Computed values

## amorphous mixed oxide of indium, gallium and zinc in the atomic proportions 1:4:1, O atom (neighbours Ga at 1.84 Å (which has 4 O), Ga at 1.89 Å (4 O), Ga at 1.94 Å (4 O); 2.73 Å from the defect) at an O vacancy (charge +1; the missing O was bonded to 2 Ga and 1 Zn; nearest metals Ga at 1.7 Å, Zn at 1.7 Å, Ga at 2.9 Å, Ga at 3.1 Å and Ga at 3.3 Å)
r²SCAN results
remark: not checked against measurements; a learned potential made the glass; this form is never the stable one in HSE06
isotropic ¹⁷O hyperfine coupling: -66.0 MHz
principal ¹⁷O hyperfine value (smallest in size): -57.7 MHz
principal ¹⁷O hyperfine value (middle in size): -57.9 MHz
principal ¹⁷O hyperfine value (largest in size): -82.3 MHz

## W(110) + 3.5 Br/nm² (adsorbed on the bare surface), reaction Br(g) → Br(surface), 0.85 nm² cell
r2SCAN+rVV10 results
remark: this method missed its lab check
mean reaction energy (from zero up to this coverage): -4.06 eV

## amorphous Al2O3 on amorphous SiO2, O atom (bonded to 3 Al at 1.77 to 1.85 Å; 2.0 Å from the defect's centre; 1.6 Å into the amorphous Al2O3 from the interface) at an O vacancy with added 2 H (charge +2; 3.0 Å into the amorphous Al2O3 from the interface) in a stack
r2SCAN ΔSCF on HSE06 geometries results
remark: atoms' shifts narrowly missed their lab check; one small model of the interface
core-level O 1s binding-energy shift (relative to the mean line inside the amorphous Al2O3 without the defect): 1.66 eV

## second transition state of Ge-Ge bond rupture in Ge(GeH3)3-GeH3, modelling germanium, by NH2O⁻(aq), 3 further explicit waters, etchant at 1 mol/L, direct path with no adduct; at this point: H transfer
ωB97M-V/SMD//B3LYP-D4 results
intrinsic atomic orbital charge on the central Ge: 0.41 e
intrinsic atomic orbital charge on the leaving Ge: -0.02 e

## TiN(111), with a full layer of NH in the places of the next N, N atom (in C4H13N2Si; bonded to 2 C and Si; accepting an H bond from N; one of 2 alike) of the adsorbed product of the step N-H* + SiH(NMe2)3 → N-SiH(NMe2)2* + HNMe2, coverage 1.08 per nm²
RPBE ΔSCF on r2SCAN+rVV10 geometries results
remark: not checked against measurements; an idealized termination; the product may have lower forms; the hole is probably overscreened in this small cell
core-level N 1s binding-energy shift (relative to N bonded to 2 C and Si in gaseous SiH(NMe2)3, after adding the adsorbate-free surface's work function): -1.86 eV

## hydroxylated α-cristobalite SiO2(101) (single silanols, 4.9 OH/nm²), band of the O-H stretch of weakly hydrogen-bonded OH bonded to Si (the highest in wavenumber of 3 such; one mode per cell) at the reacting site after the step Hf-O-H* + HfCl4 → Hf-O-HfCl3* + HCl (earlier: HfCl4 binds at O-H and loses Cl as HCl, then H2O replaces the grafted group's Cl with OH, releasing HCl (three times)), 1.6 nm² cell
rev-vdW-DF2 results
remark: not checked against measurements; the product may have lower forms
infrared intensity (per cell, field normal to the surface): 9.0 km/mol

## monoclinic (P21/c) HfO2 with La on 6.25% of the cation sites and compensating vacancies on 1.56% of the O sites, clamped to the polar phase's (001) plane at -3% biaxial strain, in its own lowest orientation, one quasi-random Hf30La2O63 cell
HSE06 on r2SCAN+rVV10 geometries results
remark: not checked against measurements
energy relative to the polar Pca21 film: -25.9 meV per formula unit

## Au/Pd(111) (single adatom, B step, triangular microfacet)
transition-state theory on r2SCAN+rVV10 with PBEsol's prefactor results
remark: this method missed its lab check on barriers; the slab's magnetism may be an artefact; the prefactor is assumed, and may be tenfold off
rate per path of descending the step by exchange (25 °C): 1.2e+06 s⁻¹
rate per path of descending the step by exchange (100 °C): 2e+07 s⁻¹
rate per path of descending the step by exchange (250 °C): 4.7e+08 s⁻¹
rate per path of descending the step by exchange (400 °C): 2.7e+09 s⁻¹

## the gas-phase abstraction Ru(CH3)Cp(CO)2 + O → Ru(CH2)Cp(CO)2 + OH
PBE0-D3(BJ) on a saddle from the learned potential OrbMol-v2 results
remark: not checked against measurements; DFT didn't confirm this saddle
transition-state electronic energy relative to the separated reactants (triplet path, step 2 of 2): -25.0 kJ/mol

## Sc solute occupying a host-atom site in the Σ5 (210)/[001] symmetric tilt GB of fcc Cu, one Sc atom per 0.14 nm² of boundary, pulled along its normal at 0 K with the lateral lattice held, 30-site bicrystal 3.6 Å across at its narrowest with boundaries 12 Å apart, strain counted from the clean bicrystal's length
r²SCAN results
remark: a rearranged structure's, as it gave way in part first, so it may depend much on the loading steps
distance between the Cu-Cu neighbours that the load stretches most (at the highest stress): 4.19 Å
radius of the largest void, to the nearest nucleus (at the highest stress): 2.3 Å
largest lateral slip between neighbouring atoms (at the highest stress): 0.9 Å

## 4H-carborundum, complex of a Mg atom occupying a Si lattice site and an As atom occupying a Si lattice site, 4H polytype, charge 0, spin 1/2, on the quasi-cubic site of Si and the quasi-cubic site of Si, about C1 symmetry, nucleus: As with 4 C at 1.86 to 1.93 Å, part of the defect, 5.01 Å from the atom with the most spin
PBEsol on HSE06 geometries results
remark: the isotropic part lacks core polarization; in a test radical the isotropic part was over 25% off the all-electron value
isotropic ⁷⁵As hyperfine coupling a: 1.24 MHz
axial ⁷⁵As hyperfine coupling b (A∥ = a + 2b): 1.31 MHz

## Zn2SnO4 (P4122) with In on 12.5% of the Zn sites (3.1×10²¹ cm⁻³), periodic array of neutral dopants, site beside 4 O, at the undoped r2SCAN lattice, site symmetry 2, no spin-orbit coupling
r²SCAN results
remark: not checked against measurements; another form is close in energy, and other methods may prefer it
band velocity relative to the undoped band's (corrected for the array's band folding, at the Fermi surface): 1.01
spectral weight kept by the unfolded band (at the Fermi surface): 90 %
share of the band on In (at the Fermi surface): 17 %
share of the band on the replaced atom before doping (at the Fermi surface): 3.3 %